When C1 Si5 Sn2 (Cm) is calculated with PET-OMAD-S (machine-learned potential) (remark: without LO-TO splitting), the top zone-centre optical mode is 751 cm-1. We ran PET-OMat-S (machine-learned potential) on Al2 La1 Y4 (R-3m) (remark: without LO-TO splitting) and found that its top zone-centre optical mode is 240 cm-1. When Ga2 Mo1 Nb2 (P4/mbm) is calculated with SevenNet-0 (machine-learned potential) (remark: without LO-TO splitting), the top zone-centre optical mode is 259 cm-1. We ran PET-OMat-S (machine-learned potential) on Au4 Ba1 Sr1 (Immm) (remark: without LO-TO splitting) and found that its top zone-centre optical mode is 116 cm-1. When La2PtAl (R3m) is calculated with MACE-MPA-0 (machine-learned potential) (remark: without LO-TO splitting), the top zone-centre optical mode is 234 cm-1. When Ta2W9Mo (P-3m1) is calculated with EAM (force field) (remark: without LO-TO splitting), the top zone-centre optical mode is 231 cm-1. When Ni2 P2 Sr1 (I4/mmm) is calculated with PBEsol (remark: without LO-TO splitting), the top zone-centre optical mode is 336 cm-1. We ran PBEsol on V5Mo4Rh (P4/mmm) (remark: without LO-TO splitting) and found that its top zone-centre optical mode is 310 cm-1. We ran SevenNet-l3i5 (machine-learned potential) on Al2 As2 In1 Sb1 (I-4m2) (remark: without LO-TO splitting) and found that its top zone-centre optical mode is 342 cm-1. We ran PET-OMat-S (machine-learned potential) on Cu1 Fe2 Zr3 (P4/mmm) (remark: without LO-TO splitting) and found that its top zone-centre optical mode is 232 cm-1. We ran PBEsol on Ge3 Mg1 Sr1 (Cmcm) (remark: without LO-TO splitting) and found that its top zone-centre optical mode is 253 cm-1. We ran r²SCAN on Al1 Pd2 Sb1 Zr2 (I-42d) (remark: without LO-TO splitting) and found that its top zone-centre optical mode is 295 cm-1.